Calculated properties

HfNSc (P-6m2) by SevenNet-l3i5 (machine-learned potential) (remark: without LO-TO splitting) => top zone-centre optical mode 408 1/cm
HfO<sub>4</sub>Si (F-43m) by DFT-PBEsol (remark: doubtful: two programs disagree under PBEsol) => theoretical smallest valence-to-conduction band gap at the same k-point 4.831 eV